DFT results

Calculations on Ni3Pt2 (C2/m, no. 12) with PET-OMat-S (machine-learned potential) yield a V/N of 12.9 A^3/atom.
Calculations on Fe8Zr2TaHf (P3m1, no. 156) with RPBE (remark: doubtful: it includes the strain energy of another functional's geometry) yield a formation enthalpy of -0.19 eV atom⁻¹.
With r2SCAN meta-GGA, we obtain for CoAgCu2 (P3m1) a lattice parameter a of 2.633 angstrom and a cell parameter along the c axis of 8.656 angstrom.
With r2SCAN meta-GGA, we obtain for a (1 0 0)-oriented surface of CsCNS (Pnma, no. 62) (12.3 Å thick film) an average nearest-neighbor distance of 1.789 angstrom, a z_max − z_min of the slab's atomic positions of 11.62 angstrom and a closest atom–atom distance of 1.179 angstrom.
With DFT (PBE), we obtain for a neutral vacancy on the O sublattice in α-quartz SiO2 (P3121, no. 152) (27 atoms/cell) an average outward breathing displacement of the defect's nearest neighbours of -0.328 angstrom and a largest host-atom relaxation distance of 0.665 angstrom.
Calculations on HfS3 (P21/m, no. 11) with r2SCAN+D3(BJ) yield a V/N of 20.2 A^3/atom.
With WC, we obtain for a neutral Nb antisite on the Ti site in NbTiH4 (R-3m, no. 166) (24 atoms/cell) a DOS within ~0.4 eV of EF of 0.358 states/eV per atom.
Calculations on the (001) surface of Mg2ZnSi2 (P2/c) (6.7 Å film) with DFT (PBE) (remark: doubtful: it includes the strain energy of another functional's geometry) yield a surface energy σ of 0.82 J/m2.
Calculations on a neutral vacancy on the Ti sublattice in TaTiC2 (R-3m, no. 166) (32 atoms/cell) with DFT (PBE) yield a DOS within ~0.4 eV of EF of 0.256 states/eV per atom.
When Ga0.75In0.25Sb (alloy, F-43m) is measured, the band gap is 0.5 eV (polycrystal, 300 K, electrical and optical). With PBE0, we obtain for InGa3Sb4 (R3m) a theoretical minimum direct energy gap of 0.632 eV.
With Stillinger-Weber (force field), we obtain for Hg2TeSe (P-4m2, no. 115) an arithmetic mean of the Voigt and Reuss shear moduli of 16.10 GPa, a Young's modulus (Voigt–Reuss–Hill average) of 43.30 GPa, a HgTe–HgSe mixing energy (F-43m endmembers as reference) of 8.210 meV/atom, a Poisson's ratio νH in the Hill approximation of 0.345, a polycrystalline longitudinal elastic wave velocity vl of 2.881 km/s and a polycrystalline shear wave velocity of 1.403 km/s.
With DFT-LDA, we obtain for the (110) surface of rock-salt ScN (Fm-3m) (15.8 Å film) (remark: doubtful: it includes the strain energy of another functional's geometry) a surface energy σ of 3.09 J/m2.